Simulation summary

| Crystal | Symmetry | Functional | Result |
|---|---|---|---|
| Zn4Au3Ag4 | Imm2 | DFT-r2SCAN | unscreened plasma energy of free electrons 7.21 eV; least unscreened plasma energy over polarisations 6.38 eV; plasmonic quality −ε1/ε2 at 633 nm 1.5; sunlight absorbed by an opaque piece 20 %; daylight through a 10 nm film 29 %; width of hyperbolic range 0.00 eV |
| TaBaTeO6 | P-31c | DFT-r2SCAN | unscreened plasma energy of free electrons 1.78 eV; least unscreened plasma energy over polarisations 0.27 eV; lowest plasmon 0.97 eV; interband onset 2.31 eV; width of clear window above plasmon 1.34 eV; sunlight absorbed by an opaque piece 82 % |
| NbZr3Hf2N6 | C2/m | DFT-r2SCAN | unscreened plasma energy of free electrons 5.96 eV; least unscreened plasma energy over polarisations 5.33 eV; lowest plasmon 3.50 eV; width of clear window above plasmon 0.00 eV; plasmonic quality −ε1/ε2 at 633 nm 2.5; sunlight absorbed by an opaque piece 19 % |
| Ni2SrSi | P63/mmc | DFT-r2SCAN | unscreened plasma energy of free electrons 5.46 eV; least unscreened plasma energy over polarisations 1.57 eV; lowest plasmon 4.09 eV; width of clear window above plasmon 0.00 eV; plasmonic quality −ε1/ε2 at 633 nm 0.04; sunlight absorbed by an opaque piece 42 % |